the gas-phase reaction Pt(CO)3(SMe2) → Pt(CO)3 + Me2S by PBE0-D3(BJ) (remark: not checked against measurements) => bond dissociation enthalpy at 298 K 45.1 kJ/mol, entropy of reaction, ΔS$_{rxn}$ (T = 298 K, P = 1 bar) 146 J/(mol K)
a-In-Ga-O (cation ratio In:Ga = 2:1), In atom (bonded to 5 O at 2.04 to 2.22 Å), no defects, quench #1 by HSE06 on r2SCAN geometries (remark: such values missed their lab check, which had only other elements; a learned potential made the glass) => ¹¹⁵In NQCC (C_Q) 123 MHz
bare tungsten(110), reaction HfCp(NMe2)3 → Hf(C5H5)(NMe2)2* + NMe2* (HfCp(NMe2)3 = (cyclopentadienyl)tris(dimethylamido)hafnium) at a full inhibitor layer of bis(dimethylamino)dimethylsilane (bound by SiMe2(NMe2)2 → SiC4H12N* + C2H6N*; 1.3 per nm²), 1.48 nm² surface unit cell, gas-phase pressure of 10 Pa by transition-state theory on r2SCAN+rVV10 (remark: not checked against measurements; an unconfirmed saddle; the inhibitors move aside, over an unknown barrier; the product can fall back, so it assumes a further step that takes 1 s; with estimated vibrations) => log10 of the site-normalized net reaction rate in s⁻¹ at 150 °C, with competing channels neglected -32.5, log10 of the site-normalized net reaction rate in s⁻¹ at 250 °C, with competing channels neglected -30.1, log10 of the site-normalized net reaction rate in s⁻¹ at 350 °C, with competing channels neglected -28.4
wz-CoO(0001) with 5.7 bridging OH nm⁻², as a model of the native oxide on cobalt, reaction [C2H3O2]* + MoO2Cl2 → Cl* + [C2H3O2]MoO2Cl* at a full inhibitor layer of acetic acid (bound by AcOH + OH* → C2H3O2* + H2O; 5.7 per nm²), less one molecule per cell,, supercell area of 1.40 nm² by optB88-vdW//r2SCAN+rVV10 (remark: not checked against measurements; from a constrained structure, not a true saddle; this method nearly closes the oxide's gap) => ΔE‡ relative to the separated reactants -0.36 eV, activation energy E$_a$ referenced to the adsorbed state 1.51 eV
1T-TiS$_2$ monolayer, free-standing, with one top-side S point vacancy and one Mo atom by r2SCAN+rVV10 (remark: not checked against measurements; assumes that the spin changes freely) => trans-sheet penetration energy barrier measured from the deepest adsorption or binding site 1.57 eV
AlB2-type CaGa$_2$, r2SCAN-optimized geometry by LAK + Boltzmann transport with a constant mean free path (remark: the same calculation in r2SCAN missed its lab check; the lattice has imaginary phonons at 295 K in one or more functionals) => apparent carrier concentration from the magnitude of the mean Hall coefficient at 295 K 2.21 ×10²² cm⁻³, μ$_H$(295 K) per nm of mean free path 1.77 cm²/Vs
bare Si(001) slab with the (2×1) reconstruction, gain peak (mostly the Si-H stretch of SiH2 bonded to two Si) in the infrared difference spectrum (after less before, reacting groups only, field normal to the surface, 20 cm-1 line width) of the step Si2H6(g) → Si2H5* + H* (at the two atoms of one dimer (bare Si and bare Si)), simulation cell of 2.4 nm² by r2SCAN+rVV10 (remark: not checked against measurements; this method's intensities are noisy on Si and Ge, and weak ones by twofold or more; the product may have lower forms) => increase in I$_{IR}$ per cell, reported as one line of the same peak amplitude 6.2 km/mol
interstitial hydrogen in amorphous indium gallium zinc oxide (In:Ga:Zn = 1:4:1), averaged across sites by HSE06 (remark: a learned potential made the glass; not checked against measurements; some of its traps are shallow in r2SCAN, and may ionise in a larger cell) => E(OH beside 2 trapped e⁻) − E(hydride) at charge -1 -0.36 eV
amorphous InGaZnO4 (cooled at 270 K/ps), O atom (bonded to 1 In and 2 Ga; 3.19 Å from the defect) at an O vacancy (charge 0; the missing O was bonded to 1 In, 1 Ga and 2 Zn; nearest metals In at 1.6 Å, Zn at 1.8 Å, Ga at 2.3 Å, Zn at 2.8 Å and Ga at 3.4 Å) by r2SCAN (remark: such values missed their lab check; a learned potential made the glass) => ¹⁷O quadrupole coupling constant (C_Q) 4.69 MHz, quadrupolar asymmetry 0.63
wurtzite Al$_{0.83}$Sc$_{0.17}$N containing 12.5 at.% gadolinium relative to total cations, relaxed lattice parameters and positions (zero stress), one Al$_{34}$Sc$_8$Gd$_6$N$_{48}$ SQS, no configurational averaging by r2SCAN+rVV10 => static k value perpendicular to the c-axis at fixed strain 9.78, static dielectric constant along c at fixed strain 12.90
klockmannite CuSe [P6$_3$/mmc], r2SCAN-optimized geometry by r2SCAN + SOC + Boltzmann transport with a constant mean free path (remark: the same calculation in r2SCAN missed its lab check; so anisotropic that a polycrystal's value can lie far from the mean) => apparent carrier concentration from the magnitude of the mean Hall coefficient at 295 K 1.06 ×10²² cm⁻³, μ$_H$(295 K) per nm of mean free path 2.38 cm²/Vs
W_3 on TiN(111) whose next N layer is fully replaced by O, prior to any reaction with the substrate by r2SCAN+rVV10 (remark: this method missed its lab check; rests on an intact structure that is metastable against reacting with the surface; an idealized termination) => energy of the heaped or upright form less the flat-lying form 0.37 eV
F_O defect in a-In-Ga-Zn-O with a cation ratio of In:Ga:Zn = 4:1:1, at an O site with original In–O bond lengths of 2.05, 2.18, 2.26 and 2.46 Å by r2SCAN (remark: a learned potential made the glass; not checked against measurements; one site in one model) => O vacancy filling energy relative to ½F$_2$ (q = 0 empty, q = +1 filled, E$_F$ at the CBM, negative if exothermic) -5.38 eV, O vacancy filling energy relative to ½F$_2$ (q = +2 empty, q = +1 filled, E$_F$ at the CBM, negative if exothermic) -3.87 eV
a-SiO$_2$ with a surface OH coverage of 4.1 per nm², tris(acetylacetonato)ruthenium adsorbed on a full inhibitor layer of (dimethylamino)trimethylsilane (bound by SiMe3(NMe2) + H* → SiC3H9* + C2H7N; 2.8 per nm²), supercell area of 1.45 nm² by transition-state theory on r2SCAN+rVV10 (remark: not checked against measurements; crowded by its periodic images; one patch of a glass that a learned potential made; the slab has a lower form; with estimated vibrations) => activation energy of non-dissociative desorption at 250 °C (Arrhenius) 0.75 eV, log10 of the attempt frequency for molecular desorption in s⁻¹ at 250 °C 19.3, log10 of the rate coefficient for molecular desorption in s⁻¹ at 150 °C 10.4, log10 of the rate coefficient for molecular desorption in s⁻¹ at 250 °C 12.1
bare Co(0001), reaction Ru(EtCp)2 → C14H17Ru* + H* (by C-H scission; Ru(EtCp)2 = bis(ethylcyclopentadienyl)ruthenium) at a full inhibitor layer of aniline (bound by aniline → C6H6N* + ½ H2; 2.0 per nm²), less one molecule per cell,, 1.47 nm² cell by r2SCAN+rVV10 (remark: not checked against measurements) => adsorbed-product state energy with respect to the isolated reactants -1.60 eV
clean GaAs(110), reaction P (adatom) + As (top layer) → P (top layer) + As (adatom) (an adatom's exchange into the top layer), 1.35 nm² cell by r2SCAN+rVV10 (remark: not checked against measurements; a lower path may exist) => barrier height 0.65 eV, reverse reaction barrier 0.70 eV
a-SiCN:H (39 at.% H, Si$_{36}$N$_{22}$C$_{28}$H$_{54}$), reaction Si-N + H2O → Si-OH + H-N of one molecule with one Si-N bond, for cleavage of one 1.79 Å bond chosen for its low final-state energy, with attack on Si bound to 4 N and the leaving N bridging 3 Si at 112° and 127° to the cleaved bond by PBE0-D3(BJ) on r2SCAN+rVV10 geometries (remark: not checked against measurements; the glass is a bond-switching model) => pre-reactive complex energy relative to the separated reactants (free molecule and empty glass) 1.16 eV
LaNi [Cmcm], r2SCAN structure, axes a < c < b by HSE06 => mean Fermi velocity v$_F$ 5.86 ×10⁵ m/s
beta-Si$_3$N$_4$ (0001) with 6.0 OH and 6.0 NH groups per nm², reaction N-H* + HfCl4 → N-HfCl3* + HCl, supercell area of 1.50 nm² by ωB97M-V//r2SCAN+rVV10 (remark: r2SCAN+rVV10 missed its lab check on barriers; a higher saddle may lie on the way; a lower path may exist; includes a surface proton's move; other bonds change too; the slab has a lower form) => activation energy E$_a$ referenced to the adsorbed state 2.67 eV
a free-standing (001) film of 6 cation layers cut from polar orthorhombic (Pca21) Hf0.5Zr0.5O2, polar axis c, Hf and Zr in alternate planes, at +1.5% biaxial strain, bare, faces named by its polarization as cut by r2SCAN+rVV10 (remark: this method missed its lab check; the film left that phase as it relaxed, and what it became depends on the search) => cation layer 1–2 spacing change vs. bulk (layer 1 at the positive polar face) -11.3 %, cation layer 2–3 spacing change vs. bulk (layer 1 at the positive polar face) 12.1 %, cation layer 3–4 spacing change vs. bulk (layer 1 at the positive polar face) -9.6 %, cation layer 4–5 spacing change vs. bulk (layer 1 at the positive polar face) 12.1 %, cation layer 5–6 spacing change vs. bulk (layer 1 at the positive polar face) -11.3 %
amorphous phase of In-Ga-Zn-O with 3:1:2 cation stoichiometry, O atom (bonded to 1 In, 1 Ga and 2 Zn; 3.64 Å from the defect) at an O vacancy holding two H (charge +2; as one H on metal and a hydroxyl; the missing O was bonded to 4 In; nearest metals In at 2.0 Å, In at 2.2 Å, In at 2.3 Å, In at 2.5 Å and Ga at 3.5 Å) by r2SCAN (remark: not checked against measurements; a learned potential made the glass; includes a lasting rearrangement of the glass; without the cell's charged background, about 0.2 eV higher per unit of positive charge; with the core hole its sign may differ) => initial-state ΔBE(O 1s) vs. the O mean in the defect-free film 0.85 eV, initial-state oxygen 1s core-electron binding energy minus that of the same atom without the defect 0.09 eV
CoPdP (cobalt palladium phosphide) [P4/nmm], r2SCAN-optimized geometry by r2SCAN + SOC + Boltzmann transport with a constant mean free path (remark: not checked against measurements) => transverse orbital magnetoresistance ratio averaged over three axes for field times mean free path of 100 T nm 2.2 %, transverse orbital magnetoresistance ratio averaged over three axes for field times mean free path of 1000 T nm 77 %, orbital Δρ/ρ (B ∥ I, three-axis average, Bℓ = 100 T nm) 1.5 %, orbital Δρ/ρ (B ∥ I, three-axis average, Bℓ = 1000 T nm) 42 %
MoO(NH)(OH)Cl$_2$* → MoO(NH)Cl$_2$* + OH* on the Mo/N-terminated β-Mo$_2$N(001) surface by RPBE//rev-vdW-DF2 => forward barrier E$_a$,fwd, referenced to the adsorbed reactant 0.53 eV
CdS (cadmium sulfide) [P6$_3$mc], deformation-type intrinsic stacking fault (I2) on (0001), ε$_{xx}$ = ε$_{yy}$ = +2%, with x and y in the plane by r2SCAN (remark: not checked against measurements) => planar fault energy 18.8 mJ/m²